crystal & space group & method & bulk modulus K [GPa] \\
\hline
PaB$_2$C & Cmmm, no. 65 & r2SCAN & 214 \\
Pd$_2$Sr$_2$Sb & Immm, no. 71 & r2SCAN & 63 \\